DFT results

According to r²SCAN, La2Co2Si in C2/c has a σ_abs/V for a small spherical nanoparticle in water at λ = 400–700 nm of 13 μm²/μm³ and a σ_abs/V for a small spherical nanoparticle in water at λ = 700–1350 nm of 3.7 μm²/μm³.